Crystal  System  Functional  Remark  Transition-state energy relative to the adsorbed reactant [eV]  Reverse activation energy relative to the separately adsorbed products [eV]
decomposition of NH<sub>2</sub>* to NH* + H* on Ru/Si-terminated RuSi(110) in the CsCl structure type, preloaded with 14.4 Si/nm²  0.97 nm² cell  optB88-vdW//rev-vdW-DF2  the same calculation in rev-vdW-DF2 missed its lab check on clean surfaces' barriers; the surface itself rearranges  0.65  1.03